Simulation summary

* Cs2Rb2OBr2 (I4/mmm): a learned potential, Reuss's bound at 300 K, on a structure that the potential relaxed and DFT didn't Reuss bulk modulus at 300 K by a learned potential 13.3 GPa
* LaBC5 (C2221): PET-OMat, Reuss's bound at 300 K (on a structure that the potential relaxed and DFT didn't) Reuss bulk modulus at 300 K by a learned potential 109 GPa
* YGe<sub>3</sub> (Cmcm): PET-OMAD, Reuss's bound at 300 K (on a structure that the potential relaxed and DFT didn't) Reuss bulk modulus at 300 K by a learned potential 74 GPa
* KInTe2 (I4/mcm): PET-OMAD, Reuss's bound at 300 K (on a structure that the potential relaxed and DFT didn't) Reuss bulk modulus at 300 K by a learned potential 17 GPa
* Cu<sub>4</sub>VSCl<sub>6</sub> (F-43m): PET-OMat, Reuss's bound at 300 K, on a structure that the potential relaxed and DFT didn't Reuss bulk modulus at 300 K by a learned potential 43.1 GPa
* chromic arsenate (CrAsO<sub>4</sub>) (Cmmm): PET-OMat, Reuss's bound at 300 K (on a structure that the potential relaxed and DFT didn't) Reuss bulk modulus at 300 K by a learned potential 182 GPa
* InVF<sub>6</sub> (Imma): PET-OMat, Reuss's bound at 300 K (on a structure that the potential relaxed and DFT didn't) Reuss bulk modulus at 300 K by a learned potential 44 GPa
* LuU<sub>4</sub>N<sub>5</sub> (I4/mmm): PET-OMat, Reuss's bound at 300 K (on a structure that the potential relaxed and DFT didn't) Reuss bulk modulus at 300 K by a learned potential 186 GPa